Computed values

1. TiV4Mn5 (P4/mmm): r²SCAN bare conduction-electron plasma energy Ep 3.85 eV, minimum Drude plasma frequency over polarization directions 3.60 eV, first (lowest) plasmon energy 16.37 eV, total solar absorptance of an opaque surface 44 %, light transmittance τv of a 10 nm layer 25 %, width of the photon-energy range with hyperbolic dispersion 0.00 eV
2. YScNiCu (F-43m, no. 216): r²SCAN bare conduction-electron plasma energy Ep 5.32 eV, first (lowest) plasmon energy 12.67 eV, total solar absorptance of an opaque surface 40 %, light transmittance τv of a 10 nm layer 37 %, average imaginary part of the interband relative permittivity (800–2500 nm) 17